DFT results

## Y3CuZn2 (P4/mmm)
DFT-LDA results
remark: doubtful: it includes the strain energy of another functional's geometry
heat of formation: -0.29 eV/atom